Computed values

- IrSi (Pnma, orthorhombic), O_{i} center, at 1 bar O2, assuming no compound formation: PBEsol on rescaled r²SCAN geometries (remark: not checked against measurements) log₁₀ solubility of O (O/host atomic ratio) at 100 °C -6.7, log₁₀ solubility of O (O/host atomic ratio) at 400 °C -5.8, log₁₀ solubility of O (O/host atomic ratio) at 800 °C -5.4
- Ir (Fm-3m, cubic), one oxygen atom captured by a single vacancy, vacancies in thermal equilibrium, H2O and H2 partial pressures of 1 bar each, neglecting compound formation: PBEsol on rescaled r²SCAN geometries (remark: not checked against measurements) log₁₀ solubility of O (O/host atomic ratio) at 100 °C -61.3, log₁₀ solubility of O (O/host atomic ratio) at 400 °C -34.6, log₁₀ solubility of O (O/host atomic ratio) at 800 °C -22.0
- Os (P63/mmc), O trapped at a vacancy, vacancies in equilibrium, under 1 bar of O2, if no compound forms: r2SCAN (remark: not checked against measurements) log₁₀ solubility of O (O/host atomic ratio) at 100 °C -36.4, log₁₀ solubility of O (O/host atomic ratio) at 400 °C -22.2, log₁₀ solubility of O (O/host atomic ratio) at 800 °C -15.6
- TaN (P-62m, hexagonal), O_{i} center, at 1 bar O2, assuming no compound formation: r²SCAN+rVV10 on rescaled r²SCAN geometries (remark: not checked against measurements; beyond the dilute limit, so only a formal value) log₁₀ solubility of O (O/host atomic ratio) at 100 °C 27.7, log₁₀ solubility of O (O/host atomic ratio) at 400 °C 13.0, log₁₀ solubility of O (O/host atomic ratio) at 800 °C 6.2
- V (Im-3m, cubic), O_{i} center, P_H2O = P_H2 = 1 bar, solid solution only, compounds not considered: RPBE on rescaled r²SCAN geometries (remark: the same calculation in r2SCAN missed its lab check on heats of solution; run without spin, though r2SCAN would give the crystal moments; beyond the dilute limit, so only a formal value) log₁₀ solubility of O (O/host atomic ratio) at 100 °C 20.3, log₁₀ solubility of O (O/host atomic ratio) at 400 °C 10.5, log₁₀ solubility of O (O/host atomic ratio) at 800 °C 6.1
- Au (Fm-3m, cubic), O_{i} center, P_H2O = P_H2 = 1 bar, solid solution only, compounds not considered: RPBE on rescaled r²SCAN geometries (remark: the same calculation in r2SCAN missed its lab check on heats of solution) log₁₀ solubility of O (O/host atomic ratio) at 100 °C -51.3, log₁₀ solubility of O (O/host atomic ratio) at 400 °C -29.2, log₁₀ solubility of O (O/host atomic ratio) at 800 °C -18.7
- Mo (Im-3m, cubic), O_{i} center, P_H2O = P_H2 = 1 bar, solid solution only, compounds not considered: r²SCAN+rVV10 on rescaled r²SCAN geometries (remark: the same calculation in r2SCAN missed its lab check on heats of solution) log₁₀ solubility of O (O/host atomic ratio) at 100 °C -27.6, log₁₀ solubility of O (O/host atomic ratio) at 400 °C -15.5, log₁₀ solubility of O (O/host atomic ratio) at 800 °C -9.8
- Al3Ti (I4/mmm, tetragonal), O_{i} center, at 1 bar O2, assuming no compound formation: RPBE on rescaled r²SCAN geometries (remark: not checked against measurements; beyond the dilute limit, so only a formal value) log₁₀ solubility of O (O/host atomic ratio) at 100 °C 19.0, log₁₀ solubility of O (O/host atomic ratio) at 400 °C 8.7, log₁₀ solubility of O (O/host atomic ratio) at 800 °C 4.0
- Ru (P6_3/mmc, hexagonal), one oxygen atom captured by a single vacancy, equilibrated vacancies, P_O2 = 1 bar, provided no compound phase forms: r²SCAN+rVV10 on rescaled r²SCAN geometries (remark: not checked against measurements) log₁₀ solubility of O (O/host atomic ratio) at 100 °C -23.9, log₁₀ solubility of O (O/host atomic ratio) at 400 °C -15.2, log₁₀ solubility of O (O/host atomic ratio) at 800 °C -11.1
- HfN (Fm-3m, cubic), O_{i} center, at 1 bar O2, assuming no compound formation: RPBE on rescaled r²SCAN geometries (remark: not checked against measurements) log₁₀ solubility of O (O/host atomic ratio) at 100 °C -2.9, log₁₀ solubility of O (O/host atomic ratio) at 400 °C -3.9, log₁₀ solubility of O (O/host atomic ratio) at 800 °C -4.4
- Nb (Im-3m, cubic), one oxygen atom captured by a single vacancy, vacancies in thermal equilibrium, H2O and H2 partial pressures of 1 bar each, neglecting compound formation: PBEsol on rescaled r²SCAN geometries (remark: not checked against measurements) log₁₀ solubility of O (O/host atomic ratio) at 100 °C -7.9, log₁₀ solubility of O (O/host atomic ratio) at 400 °C -4.9, log₁₀ solubility of O (O/host atomic ratio) at 800 °C -3.4
- Ti (P6_3/mmc, hexagonal), O_{i} center, P_H2O = P_H2 = 1 bar, solid solution only, compounds not considered: r2SCAN (remark: this method missed its lab check on heats of solution; beyond the dilute limit, so only a formal value) log₁₀ solubility of O (O/host atomic ratio) at 100 °C 48.5, log₁₀ solubility of O (O/host atomic ratio) at 400 °C 25.9, log₁₀ solubility of O (O/host atomic ratio) at 800 °C 15.6
- Pd2Si (P-62m, hexagonal), O_{i} center, P_H2O = P_H2 = 1 bar, solid solution only, compounds not considered: RPBE on rescaled r²SCAN geometries (remark: not checked against measurements) log₁₀ solubility of O (O/host atomic ratio) at 100 °C -29.2, log₁₀ solubility of O (O/host atomic ratio) at 400 °C -16.8, log₁₀ solubility of O (O/host atomic ratio) at 800 °C -10.9
- Hf (P6_3/mmc, hexagonal), O_{i} center, at 1 bar O2, assuming no compound formation: PBEsol on rescaled r²SCAN geometries (remark: the same calculation in r2SCAN missed its lab check on heats of solution; beyond the dilute limit, so only a formal value) log₁₀ solubility of O (O/host atomic ratio) at 100 °C 72.0, log₁₀ solubility of O (O/host atomic ratio) at 400 °C 37.9, log₁₀ solubility of O (O/host atomic ratio) at 800 °C 22.1
- AlCo (Pm-3m, cubic), O_{i} center, P_H2O = P_H2 = 1 bar, solid solution only, compounds not considered: RPBE on rescaled r²SCAN geometries (remark: not checked against measurements; run without spin, though r2SCAN would give the crystal moments) log₁₀ solubility of O (O/host atomic ratio) at 100 °C -36.3, log₁₀ solubility of O (O/host atomic ratio) at 400 °C -20.7, log₁₀ solubility of O (O/host atomic ratio) at 800 °C -13.4
- TaC (Fm-3m, cubic), O_{i} center, at 1 bar O2, assuming no compound formation: r²SCAN+rVV10 on rescaled r²SCAN geometries (remark: not checked against measurements) log₁₀ solubility of O (O/host atomic ratio) at 100 °C -30.9, log₁₀ solubility of O (O/host atomic ratio) at 400 °C -19.1, log₁₀ solubility of O (O/host atomic ratio) at 800 °C -13.6